Calculations on triclinic Zn3V4P6O24 in P-1, triclinic with r2SCAN+U yield an electron density of states mass of 23 m_e, an effective density of conduction states at 300 K of 2.8e+21 per cm³, a distance to the next conduction band of its spin of 0.00 eV, a hole density of states mass of 21 m_e, an effective density of valence states at 300 K of 2.4e+21 per cm³ and a distance to the next valence band of its spin of 0.00 eV.